DFT results

## 2H-aluminum nitride, N_i–Si_Al center, charge-state-specific ground-state geometry
DFT-r2SCAN results
remark: not checked against measurements
relaxation volume (charge 0): 7.1 Å³
slope of the formation energy with tensile biaxial strain in the (001) plane (charge 0): -194 meV/%
slope of the formation energy with tensile strain under uniaxial stress along [100] (charge 0, minimum over orientations): -119 meV/%
slope of the formation energy with tensile strain under uniaxial stress along [100] (charge 0, maximum over orientations): 29 meV/%

## iridium (Ir) (space group Fm-3m, #225), migration of the B interstitial, at the highest-energy saddle point for 3D diffusion, B coordinated by 4 Ir
DFT-r2SCAN results
remark: rough, from a coarse k-mesh
relaxation volume: 12.4 Å³

## theta-alumina (space group C2/m, #12), F_O, charge-state-specific ground-state geometry
DD-r2SCAN results
remark: not checked against measurements
relaxation volume (charge +1, Fermi level at the valence band top): 1.3 Å³
relaxation volume (charge +1, Fermi level at the conduction band bottom): 8.5 Å³
slope of the formation energy with tensile biaxial strain in the (001) plane (charge +1, Fermi level at the valence band top): -26 meV/%
slope of the formation energy with tensile strain under uniaxial stress along [100] (charge +1, Fermi level at the valence band top): 9 meV/%

## monoclinic HfO2 (space group P21/c), interstitial Na, in the lowest form on its migration path
DFT-r2SCAN results
remark: a rival form or path lies close; not checked against measurements
relaxation volume (charge +1, Fermi level at the valence band top): 7.8 Å³
relaxation volume (charge +1, Fermi level at the conduction band bottom): 8.7 Å³

## α-germanium, Mg_Ge, charge-state-specific ground-state geometry
DFT-HSE06 results
relaxation volume (charge -2, Fermi level at the valence band top): 12.6 Å³
relaxation volume (charge -2, Fermi level at the conduction band bottom): -3.7 Å³
slope of the formation energy with tensile biaxial strain in the (001) plane (charge -2, Fermi level at the valence band top): -74 meV/%
slope of the formation energy with tensile strain under uniaxial stress along [110] (charge -2, Fermi level at the valence band top): -36 meV/%

## purple plague (AuAl2) (space group Fm-3m, #225), Au_i
DFT-r2SCAN results
relaxation volume (192-site supercell): 11.1 Å³
distance from the defect atom to the nearest Al atom: 2.73 Å
Bader charge of the Au defect atom: -1.50 e

## IGZO (InGaZnO4) (space group P2/m, #10), O_i–Al_Ga center, cation-ordered supercell, global-minimum configuration found per charge state
DFT-HSE06 results
remark: not checked against measurements
relaxation volume (charge +2, Fermi level at the valence band top): 13.2 Å³
relaxation volume (charge +2, Fermi level at the conduction band bottom): 20.6 Å³
slope of the formation energy with tensile biaxial strain in the (001) plane (charge +2, Fermi level at the valence band top): 52 meV/%
slope of the formation energy with tensile strain under uniaxial stress along [100] (charge +2, Fermi level at the valence band top): -78 meV/%

## zinc-blende ZnS, V_S–O_S center, minimum-energy geometry along the jump path
DFT-HSE06 results
remark: a rival form or path lies close; not checked against measurements
relaxation volume (charge 0): -36.9 Å³